{"formula": "LaLuO3", "sg": "P3m1", "xc": "PET-OMat-S (machine-learned potential)", "volume per atom [Å³/atom]": 14.7}